{"formula": "amorphous SiO2 with 4.1 OH per nm²", "case": "reaction Mo(CO)6 → Mo(CO)5* + CO at a full inhibitor layer of 1,2,4-triazole (bound by triazole + OH* → C2H2N3* + H2O; 3.4 per nm²), 1.45 nm² cell, gas at 10 Pa", "xc": "transition-state theory on optB88-vdW//r2SCAN+rVV10", "remark": "not checked against measurements; one patch of a glass that a learned potential made; the slab has a lower form; with estimated vibrations", "log10 of the rate constant from the adsorbed state in s⁻¹ at 250 °C": -4.2}
{"formula": "amorphous Al2O3 surface with an OH density of 7.2 nm⁻²", "case": "reaction O-[C3H9Si]* + MoO2Cl2 → O-MoO2Cl* + [C3H9Si]Cl at a full inhibitor layer of hexamethyldisilazane (bound by SiMe3(NHSiMe3) + H* → SiC3H9* + SiC3H11N; 2.7 per nm²), less one molecule per cell,, 1.11 nm² cell, gas at 10 Pa", "xc": "transition-state theory on ωB97M-V//r2SCAN+rVV10", "remark": "not checked against measurements; one patch of a glass that a learned potential made; the slab has a lower form; with estimated vibrations", "log10 of the rate constant from the adsorbed state in s⁻¹ at 400 °C": 0.6}
{"formula": "amorphous Si3N4 with surface densities of 4.3 NH2 and 4.3 NH per nm²", "case": "reaction [C3H4F3S]* + MoCl5 → Cl* + [C3H4F3S]MoCl4 at a full inhibitor layer of CF3C2H4SH (bound by CF3C2H4SH + NH2* → C3H4SF3* + NH3; 3.4 per nm²), less one molecule per cell,, 1.16 nm² cell, gas at 10 Pa", "xc": "transition-state theory on rev-vdW-DF2//r2SCAN+rVV10", "remark": "not checked against measurements; its edge-sharing tetrahedra may be unusually reactive; one patch of a glass that a learned potential made; the reference layer relaxed to a lower form; the slab has a lower form; with estimated vibrations", "log10 of the rate constant from the adsorbed state in s⁻¹ at 400 °C": 4.9}
{"formula": "amorphous HfO2 surface with an OH density of 6.7 nm⁻²", "case": "reaction SiMe3(OMe) → SiMe3* + OMe* (with further changes of bonds; SiMe3(OMe) = methoxytrimethylsilane), 1.19 nm² cell, gas at 10 Pa", "xc": "transition-state theory on HSE06-D3(BJ)//r2SCAN+rVV10", "remark": "r2SCAN+rVV10 missed its lab check on sticking probabilities; a lower path may exist; one patch of a glass that a learned potential made; with estimated vibrations", "log10 of the rate constant from the adsorbed state in s⁻¹ at 250 °C": -2.4}
{"formula": "bare (100) face of TiN", "case": "reaction MoO2Cl2 → MoO2Cl2* (between the inhibitors) at a full inhibitor layer of butylamine (bound by BuNH2 → C4H10N* + ½ H2; 5.6 per nm²), 1.78 nm² cell, gas at 10 Pa", "xc": "transition-state theory on rev-vdW-DF2//r2SCAN+rVV10", "remark": "not checked against measurements; from a constrained structure, not a true saddle; the top may be a constrained point on the way into the layer; with estimated vibrations", "log10 of the rate constant from the adsorbed state in s⁻¹ at 400 °C": 6.5}
{"formula": "bare W(110)", "case": "reaction Ru(tmm)(CO)3 → Ru(tmm)(CO)2* + CO* (Ru(tmm)(CO)3 = tricarbonyl(trimethylenemethane)ruthenium), 1.13 nm² cell, gas at 10 Pa", "xc": "transition-state theory on optB88-vdW//r2SCAN+rVV10", "remark": "r2SCAN+rVV10 missed its lab check on sticking probabilities; the adsorbed molecule has a nearly broken bond; with estimated vibrations", "log10 of the rate constant from the adsorbed state in s⁻¹ at 250 °C": 9.8}
{"formula": "clean ruthenium (0001) surface", "case": "reaction [C5H6O2]H* + HfCpCl3 → [C5H6O2]Hf(C5H5)Cl2* + HCl (HfCpCl3 = trichloro(cyclopentadienyl)hafnium) at a full inhibitor layer of acetylacetone (enol) (bound by Hacac → C5H7O2* + ½ H2; 2.5 per nm²), 1.57 nm² cell, gas at 10 Pa", "xc": "transition-state theory on rev-vdW-DF2//r2SCAN+rVV10", "remark": "not checked against measurements; from a constrained structure, not a true saddle; the products lie above the transition state; with estimated vibrations", "log10 of the rate constant from the adsorbed state in s⁻¹ at 250 °C": 7.5}
{"formula": "amorphous InGaZnO4 with 6.9 OH per nm²", "case": "reaction SiMe3(NMe2) → SiMe3* + NMe2* (SiMe3(NMe2) = (dimethylamino)trimethylsilane), 1.16 nm² cell, gas at 10 Pa", "xc": "transition-state theory on rev-vdW-DF2//r2SCAN+rVV10", "remark": "this method missed its lab check on sticking probabilities; a lower path may exist; one patch of a glass that a learned potential made; the slab has a lower form; with estimated vibrations", "log10 of the rate constant from the adsorbed state in s⁻¹ at 250 °C": 3.1}
{"formula": "amorphous Ta2O5 surface with an OH density of 4.7 nm⁻²", "case": "reaction Hf(NEtMe)4 → Hf(NEtMe)3* + NEtMe* (Hf(NEtMe)4 = tetrakis(ethylmethylamido)hafnium), 1.27 nm² cell, gas at 10 Pa", "xc": "transition-state theory on rev-vdW-DF2//r2SCAN+rVV10", "remark": "this method missed its lab check on sticking probabilities; crowded by its periodic images; one patch of a glass that a learned potential made; other bonds change too; the slab has a lower form; with estimated vibrations", "log10 of the rate constant from the adsorbed state in s⁻¹ at 250 °C": 7.1}
{"formula": "amorphous-like RuO2 layer on Ru(0001) with 3.8 surface OH per nm² (modelling Ru's native oxide)", "case": "reaction Hf(NMe2)4 → C8H23HfN4* + H* (by C-H scission; Hf(NMe2)4 = tetrakis(dimethylamido)hafnium) at a full inhibitor layer of aniline (bound by aniline + OH* → C6H6N* + H2O; 3.8 per nm²), less one molecule per cell,, 1.57 nm² cell, gas at 10 Pa", "xc": "transition-state theory on optB88-vdW//r2SCAN+rVV10", "remark": "not checked against measurements; its electronic state is in doubt; one patch of a glass that a learned potential made; with estimated vibrations", "log10 of the rate constant from the adsorbed state in s⁻¹ at 250 °C": 2.8}
{"formula": "H-terminated Si0.5Ge0.5(100)-(2×1) (one H per dimer atom)", "case": "reaction GeH4 → GeH3* + H* (opening one of the surface's Si-Ge bonds), 1.22 nm² cell, gas at 10 Pa", "xc": "transition-state theory on HSE06-D3(BJ)//r2SCAN+rVV10", "remark": "r2SCAN+rVV10 missed its lab check on sticking probabilities; one random arrangement of the alloy; with estimated vibrations", "log10 of the rate constant from the adsorbed state in s⁻¹ at 250 °C": -7.8}
{"formula": "clean copper (111) surface", "case": "reaction Ru(EtCp)2 → Ru(EtCp)* + EtCp* (Ru(EtCp)2 = bis(ethylcyclopentadienyl)ruthenium) at a full inhibitor layer of 1-octanethiol (bound by OctSH → C8H17S* + ½ H2; 6.1 per nm²), less one molecule per cell,, 1.48 nm² cell, gas at 10 Pa", "xc": "transition-state theory on optB88-vdW//r2SCAN+rVV10", "remark": "not checked against measurements; from a constrained structure, not a true saddle; the inhibitors move aside, over an unknown barrier; with estimated vibrations", "log10 of the rate constant from the adsorbed state in s⁻¹ at 250 °C": -45.4}
{"formula": "a-WO3 surface (4.1 OH nm⁻²) representing the native oxide of tungsten", "case": "reaction butanal → C4H7O* + H* (as an enolate), 1.46 nm² cell, gas at 10 Pa", "xc": "transition-state theory on ωB97M-V//r2SCAN+rVV10", "remark": "r2SCAN+rVV10 missed its lab check on sticking probabilities; a lower path may exist; one patch of a glass that a learned potential made; with estimated vibrations", "log10 of the rate constant from the adsorbed state in s⁻¹ at 250 °C": -3.7}
{"formula": "amorphous TiO2 surface with an OH density of 4.1 nm⁻²", "case": "reaction [C2H3O2]* + TiCl4 → Cl* + [C2H3O2]TiCl3* at a full inhibitor layer of acetic acid (bound by AcOH + OH* → C2H3O2* + H2O; 4.1 per nm²), less one molecule per cell,, 1.46 nm² cell, gas at 10 Pa", "xc": "transition-state theory on ωB97M-V//r2SCAN+rVV10", "remark": "not checked against measurements; one patch of a glass that a learned potential made; with estimated vibrations", "log10 of the rate constant from the adsorbed state in s⁻¹ at 250 °C": 1.2}
{"formula": "bare Mo(110)", "case": "reaction [C5HF6O2]* + Mo(CO)6 → [C5HF6O2]Mo(CO)5* + CO at a full inhibitor layer of hexafluoroacetylacetone (enol) (bound by Hhfac → C5HO2F6* + ½ H2; 2.6 per nm²), 1.54 nm² cell, gas at 10 Pa", "xc": "transition-state theory on rev-vdW-DF2//r2SCAN+rVV10", "remark": "not checked against measurements; a higher saddle may lie on the way; an unconfirmed saddle; with estimated vibrations", "log10 of the rate constant from the adsorbed state in s⁻¹ at 250 °C": -22.2}